Simulation summary

Zr8Co2Ru (C2/m) by r2SCAN => interband part of Im ε(ω) at a photon energy of 3 eV 20, interband part of Im ε(ω) at a photon energy of 5 eV 9.9